First-principles data

| crystal | symmetry | system | method | remark | result |
|---|---|---|---|---|---|
| NdCrO4 | I41/amd | (110) surface, 5.1 Å film | SOGGA | doubtful: it includes the strain energy of another functional's geometry | surface energy γ 0.60 J/m² |
| SnLu<sub>2</sub>Te | I-42d | - | r2SCAN meta-GGA | - | average electron effective mass 1.01 m_e |
| In<sub>2</sub>Au<sub>2</sub>Ca | I4/mmm | - | WC | doubtful: it includes the strain energy of another functional's geometry | ΔE<sub>f</sub> -0.50 eV/atom |
| ZrHfSiGeO<sub>8</sub> | I-4m2 | - | SOGGA | - | static k value 13.4 |
| MoCr2 | P63/mmc | (10-10) surface, 4.1 Å film | HSE06 hybrid DFT | - | work function 4.58 eV |
| Hf2VSnSe8 | P2/m | sheet, 1 layer | r2SCAN+rVV10 | not the ground state | magnetic moment per atom 0.09 μB/atom |
| AlPt<sub>2</sub>Ba<sub>2</sub> | R-3m | (11-20) surface plane, slab thickness = 4.4 Å | HSE06 hybrid DFT | doubtful | electronic density of states near the Fermi level (within about 0.2 eV) 0.613 states/eV per atom |
| GaSr<sub>2</sub>SiN | P2<sub>1</sub>/m | - | HSEsol | - | theoretical band gap E<sub>g</sub> 0.56 eV |